[r2SCAN molecular dynamics] initially clean Al(111) with 3.6 Cl atoms added per nm², recoil ejection of AlCl from the surface, kick along the outward normal to the group fragment of 1 Al and 1 Cl as a whole with ligands that it shared with its neighbours, which has 8 Al-Al and 1 Cl-Al bonds to the surface and whose Al lies 3.55 Å below the highest atom, 0.83 nm² cell at 0 K, one trajectory after a recoil of 4.001 eV: magnetic moment within the fragment of 1 Al and 1 Cl's atomic spheres (at 15.56 fs) = 0.00 μB, magnetic moment within the fragment of 1 Al and 1 Cl's atomic spheres (at 31.5 fs) = 0.00 μB, magnetic moment within the fragment of 1 Al and 1 Cl's atomic spheres (at 47.99 fs) = 0.00 μB, magnetic moment within the fragment of 1 Al and 1 Cl's atomic spheres (at 69.96 fs) = 0.00 μB, magnetic moment within the fragment of 1 Al and 1 Cl's atomic spheres (at 93.29 fs) = 0.00 μB, magnetic moment within the fragment of 1 Al and 1 Cl's atomic spheres (at 124.46 fs) = 0.00 μB